Calculated properties

PBE gives ordered Sc₀.₅In₀.₅N in P3m1, trigonal ((0001) biaxial strain, ε = +1.2%) an ε(0) of 13.8. rigid-ion Morse (force field) gives ZrGeSi₂O₈ in P3, trigonal a volume of 20.3 Å³ per atom.